| Crystal | Symmetry | Case | Method | Remark | Result |
|---|---|---|---|---|---|
| Sb$_{3}$ScTe$_{6}$ | R$\bar{3}$m | manganese substituting for scandium, in the growth that favours it most | r2SCAN+rVV10 with HSE06 band edges | further charges may be stable | formation energy with Fermi level at valence band top (charge -1) 0.39 eV |
| BiSnSbO6 | P312 | Sn on Bi's site, in the growth that favours it most | r2SCAN with HSE06 band edges | further charges may be stable | formation energy with Fermi level at valence band top (charge +1) -0.26 eV |
| O$_{12}$Sc$_{6}$W | R$\bar{3}$ | interstitial scandium, in the growth that favours it most | r2SCAN with HSE06 band edges | further charges may be stable | formation energy with Fermi level at valence band top (charge +1) 1.06 eV |
| beta-La2WO6 | P212121 | W on La's site, site 4a at 0.07 0.08 0.92, in the growth that favours it most | r2SCAN with HSE06 band edges | further charges may be stable | formation energy with Fermi level at valence band top (charge -3) 14.60 eV |
| Hf$_{3}$O$_{8}$Zr | I$\bar{4}$2m | niobium substituting for zirconium, in the growth that favours it most | r2SCAN with HSE06 band edges | - | formation energy with Fermi level at valence band top (charge +1) -3.70 eV; formation energy with Fermi level at valence band top (charge 0) 0.47 eV; formation energy with Fermi level at valence band top (charge -1) 5.05 eV |
| Li4InAsO6 | C2 | Mg on In's site, in the growth that favours it most | r2SCAN with HSE06 band edges | further charges may be stable | formation energy with Fermi level at valence band top (charge 0) 0.84 eV; formation energy with Fermi level at valence band top (charge -1) 2.07 eV |
| LuNbO$_{4}$ | P2/c | titanium substituting for niobium, in the growth that favours it most | r2SCAN with HSE06 band edges | - | formation energy with Fermi level at valence band top (charge 0) 1.56 eV; formation energy with Fermi level at valence band top (charge -1) 2.60 eV |
| HfO$_{8}$Zr$_{3}$ | I$\bar{4}$2m | aluminum substituting for hafnium, in the growth that favours it most | r2SCAN with HSE06 band edges | - | formation energy with Fermi level at valence band top (charge +3) -1.44 eV; formation energy with Fermi level at valence band top (charge +2) -0.54 eV; formation energy with Fermi level at valence band top (charge +1) 0.57 eV; formation energy with Fermi level at valence band top (charge 0) 2.37 eV; formation energy with Fermi level at valence band top (charge -1) 3.36 eV |
| MoO3 | Pna21 | W on Mo's site, in the growth that favours it most | r2SCAN with HSE06 band edges | - | formation energy with Fermi level at valence band top (charge 0) 0.07 eV |
| witherite (BaCO$_{3}$) | - | praseodymium substituting for barium, in the growth that favours it most | r2SCAN with HSE06 band edges | further charges may be stable | formation energy with Fermi level at valence band top (charge +1) -2.91 eV |
| Ag3HfF7 | Cm | Nb on Hf's site, in the growth that favours it most | r2SCAN with HSE06 band edges | further charges may be stable | formation energy with Fermi level at valence band top (charge +1) -1.63 eV |
| Bi$_{2}$O$_{2}$Se | C2/c | gadolinium substituting for bismuth, in the growth that favours it most | r2SCAN+rVV10 with HSE06 band edges | - | formation energy with Fermi level at valence band top (charge 0) 0.65 eV |